DFT results

DFT (LDA) gives a Te atom occupying a Cl lattice site (site 6 of 6) in AlICl6 (P21) (1/24 substitution) a net spin moment of the cell of 1.002 μB and a largest spin moment on one atom of 0.407 μB.